Simulation summary

formula & space group & method & result \\
\hline
TlCu2F8 & I422 & r²SCAN & saturation magnetization 0.083 T; spin polarisation P(E_F) 100 % \\
Ba3LaNb2O9 & P-3m1 & r²SCAN & saturation magnetization 0.017 T; spin polarisation P(E_F) 7 % \\
tetragonal FeNiCu2 & P4mm, tetragonal & r²SCAN & saturation magnetization 0.90 T; spin polarisation P(E_F) -47 % \\
NiAmAtO6 & P312 & r²SCAN+U & saturation magnetization 0.60 T; spin polarisation P(E_F) 88 % \\
HgIn2PaI6 & R3 & r²SCAN+rVV10 & saturation magnetization 0.025 T \\
tetragonal Fe2CoPtN & P4/mmm, tetragonal & r²SCAN & saturation magnetization 1.60 T; spin polarisation P(E_F) -65 % \\
trigonal BaV2Cl6 & P-31m, trigonal & r²SCAN+U+rVV10 & saturation magnetization 0.29 T \\
Cs4Np3O10 & I4/mmm & r²SCAN & saturation magnetization 0.19 T; spin polarisation P(E_F) 100 % \\
Cs2PbCo3F12 & P-1 & r²SCAN+U & saturation magnetization 0.12 T \\
triclinic Cu3OF5 & P-1, triclinic & r²SCAN & saturation magnetization 0.24 T; spin polarisation P(E_F) -100 % \\
cubic BaAg7F12 & Im-3, cubic & r²SCAN & saturation magnetization 0.11 T; spin polarisation P(E_F) -97 % \\
LaMnGa6 & P4/mmm & r²SCAN & saturation magnetization 0.24 T; spin polarisation P(E_F) -13 % \\
Ca6PdSi2 & P-62m & r²SCAN & saturation magnetization 0.013 T; spin polarisation P(E_F) -9 % \\
V3Cr3Sn2 & R32 & r²SCAN & saturation magnetization 0.040 T; spin polarisation P(E_F) -23 % \\
orthorhombic Ba12Pd5In & Immm, orthorhombic & r²SCAN & saturation magnetization 0.024 T; spin polarisation P(E_F) 5 % \\
tetragonal Rb3CuBr5 & I422, tetragonal & r²SCAN+U+rVV10 & saturation magnetization 0.038 T \\